MgMnSi₂O₆ (P2₁/c), element: Mg / r²SCAN+U / avg. E_bind per Mg atom 6.03 eV / average voltage for full Mg extraction 3.02 V / ΔV/V_0 on Mg insertion (V_0 = volume of the Mg-free host) 10.7 % / E_hull of the fully Mg-depleted phase (that phase excluded from the hull) 91 meV per atom / energy above hull after full Mg removal 91 meV per atom